substitutional phosphorus on the silicon site in the vicinity of the polar-face 4H-SiC/SiO2 interface, at a depth of 0.8 Å in 4H-SiC, measured from interface 1 between its Si face (0001) and SiO2
functional: TASK
remark: one site in one model; a metastable level in HSE06; the same calculation in HSE06 missed its lab check
E(+1/0) − E_V in terms of the 4H-SiC valence band edge: 2.93 eV
E(0/-1) − E_V in terms of the 4H-SiC valence band edge: 2.24 eV